DFT results

amorphous Ga-Zn oxide (Ga:Zn = 1:1), O atom (bonded to 2 Ga and 1 Zn; 2.97 Å from the defect) at an O vacancy (charge 0; the missing O was bonded to 2 Ga and 1 Zn; nearest metals Zn at 1.6 Å, Ga at 1.6 Å, Ga at 2.7 Å, Zn at 3.7 Å and Ga at 3.7 Å) | r²SCAN (remark: such values missed their lab check; a learned potential made the glass) | ¹⁷O quadrupolar coupling constant C_Q: 6.46 MHz | η<sub>Q</sub>: 0.37
bare (001) surface of monoclinic HfO<sub>2</sub>, Cl atom (in BCl2; bonded to B, and to 2 Hf of the surface) of reacted BCl3 (split into BCl2 (on Hf and O) and Cl (on Hf)), coverage 0.95 per nm² | PBEsol ΔSCF on r²SCAN+rVV10 geometries (remark: its lab check passed, but had no case like this; the surface is metastable, as it has a lower form; other products may be lower) | Cl 2p3/2 BE (vs. E<sub>vac</sub> of the adsorbate-free surface, one-point calibration to experiment): 205.09 eV
isolated neutral Si–Ta diatomic system, lowest electronic state found, relative to the separate atoms | scalar-relativistic ωB97M-V (remark: not checked against measurements) | interaction potential at an internuclear distance of 0.25 Å: 9582.9 eV | interaction potential at an internuclear distance of 0.3 Å: 6079.9 eV | interaction potential at an internuclear distance of 0.35 Å: 4061.4 eV | interaction potential at an internuclear distance of 0.4 Å: 2824.2 eV | interaction potential at an internuclear distance of 0.45 Å: 2012.6 eV | interaction potential at an internuclear distance of 0.5 Å: 1454.1 eV
cubic Mo (space group Im-3m), isolated 0.63 nm thick (100) slab, 4 atomic layers, with 10.1 H atoms/nm² adsorbed in an ordered layer on the top face, 300 K, current along [011] | PBEsol on rescaled r²SCAN geometries (remark: not checked against measurements) | ballistic electrical conductance per unit transverse length: 8.48 G₀/nm | G<sub>ballistic</sub>/A: 1.05 ×10¹⁵ S/m² | ballistic G/A as a fraction of the bulk value: 0.851 | electrical conductivity normalized to the bulk value for the same constant relaxation time: 0.434